First-principles data

Crystal; Case; Theory; Remark; Result
hydroxyl-covered wurtzite-type ZnO(0001) bearing 5.6 bridge-bonded OH groups per square nanometer; "surface Zn atom (bonded to 4 O; 1.4 Å below the adsorbate-free surface's top heavy atom) beside the adsorbed product of the step O-ZnEt* + OH → O-Zn(OH)* + Et (earlier: ZnEt2 binds at O-H and loses Et as C2H6), θ = 0.92 nm⁻²"; PBEsol ΔSCF on r²SCAN+rVV10 geometries; "its lab check passed, but had no case like this; the slab has an unscreened polarization field; the slab's own field lowers the top's lines by roughly 0.2 eV against the substrate's; the product may have lower forms"; Zn 2p3/2 chemical shift referenced to the substrate's own Zn 2p3/2 line 0.59 eV
Si0.5Ge0.5(100)-(2×1), with one H on each dimer atom; "Zn atom (in CH3Zn; bonded to C, and to Ge of the surface) of reacted ZnMe2 (split into CH3Zn (on Ge) and CH3 (on Si)), coverage 0.82 per nm²"; r²SCAN ΔSCF on r²SCAN+rVV10 geometries; "not checked against measurements; one random arrangement of the alloy; other products may be lower"; "core-level Zn 2p3/2 binding-energy shift (relative to Zn bonded to 2 C in gaseous ZnMe2) -1.39 eV; initial-state part of the Zn 2p3/2 shift (relative to Zn bonded to 2 C in gaseous ZnMe2) 0.77 eV; final-state (screening) part of the Zn 2p3/2 shift (relative to Zn bonded to 2 C in gaseous ZnMe2) -2.16 eV"